Computed values

formula	symmetry	system	functional	remark	result
monoclinic hafnia	-	lanthanum-lithium pair (La_{Hf}–Li_{i}), energetically preferred configuration in each charge state	DD-r2SCAN	the supercell may bias an open shell's anisotropy; not checked against measurements	slope of the formation energy with tensile biaxial strain in the (001) plane (charge +1, Fermi level at the valence band top) -264 meV/%; slope of the formation energy with tensile strain under uniaxial stress along [100] (charge +1, Fermi level at the valence band top) -64 meV/%
MgO	Fm-3m	Al on Mg's site next to N on O's site, in its lowest form at each charge	DFT-r2SCAN	the pair may not be bound; the supercell may bias an open shell's anisotropy; not checked against measurements	slope of the formation energy with tensile biaxial strain in the (001) plane (charge +2, Fermi level at the valence band top, minimum over orientations) -52 meV/%; slope of the formation energy with tensile biaxial strain in the (001) plane (charge +2, Fermi level at the valence band top, maximum over orientations) -30 meV/%; slope of the formation energy with tensile strain under uniaxial stress along [110] (charge +2, Fermi level at the valence band top, minimum over orientations) -25 meV/%; slope of the formation energy with tensile strain under uniaxial stress along [110] (charge +2, Fermi level at the valence band top, maximum over orientations) -14 meV/%
β-gallium(III) oxide	-	aluminum-magnesium pair (Al_{Ga}–Mg_{Ga}), energetically preferred configuration in each charge state	DD-r2SCAN	the supercell may bias an open shell's anisotropy; not checked against measurements	slope of the formation energy with tensile biaxial strain in the (001) plane (charge +1, Fermi level at the valence band top) -18 meV/%; slope of the formation energy with tensile strain under uniaxial stress along [100] (charge +1, Fermi level at the valence band top) 1 meV/%